{"formula": "HfMo5", "sg": "P4/mmm", "xc": "hybrid DFT (HSE06)", "density of electronic states g(E) within roughly 0.2 eV on either side of the Fermi level [states/eV per atom]": 0.414}
{"formula": "TiMo6Ga", "sg": "Amm2", "xc": "HSE03+SOC", "remark": "doubtful: the average over energy may be far from the value at the Fermi level itself, and can even change the other way", "density of electronic states g(E) within roughly 0.2 eV on either side of the Fermi level [states/eV per atom]": 0.673}